DFT results

DD-PBE0 on HSE06 geometries predicts that S on P's site next to a vacancy of P in zinc-blende InP (F-43m) (charge +1, spin 1/2, about C1 symmetry, nucleus: In with 3 P at 2.56 to 2.62 Å and 1 In at 3.23 Å, 4.08 Å from the atom with the most spin) (remark: this charge is never the stable one; the isotropic part lacks core polarization) has a ¹¹⁵In isotropic hyperfine constant of 950 MHz and an axial hyperfine parameter b for indium-115 (with A∥ = a + 2b) of 35.8 MHz.
HSE06 predicts that a W-for-In substitution (W_In) in GaInO₄Zn (P2/m) (Ga and Zn ordered in rows, charge +2, spin 1/2, on the In site with 6 O at a mean 2.19 Å, about Ci symmetry, nucleus: In with 6 O at 2.13 to 2.29 Å, 3.35 Å from the atom with the most spin, mean of 2 alike) (remark: sensitive to the k-mesh; the isotropic part lacks core polarization) has a ¹¹⁵In isotropic hyperfine constant of 369 MHz and an axial hyperfine parameter b for indium-115 (with A∥ = a + 2b) of 5.41 MHz.
DD-PBE0 on HSE06 geometries gives Be on In's site in bixbyite In2O3 (Ia-3) (charge 0, spin 1/2, on the In site with 6 O at a mean 2.19 Å, about C1 symmetry, nucleus: In with 6 O at 2.11 to 2.25 Å, 2.25 Å from the atom with the most spin) (remark: a lower, rearranged state exists; the isotropic part lacks core polarization) a ¹¹⁵In isotropic hyperfine constant of -61.7 MHz and an axial hyperfine parameter b for indium-115 (with A∥ = a + 2b) of -2.28 MHz.